Calculated properties

Mg(0001) on Na2O(111) (antifluorite structure); r2SCAN+rVV10; film–substrate separation 3.21 Å
RuAgO3 (R-3); DFT (r2SCAN); antiferromagnetic-to-paramagnetic transition temperature 136 K; MFA critical temperature Tc 375 K; Weiss temperature θW -652 K; magnon bandwidth 67 meV; fastest spin-wave speed 19 km s⁻¹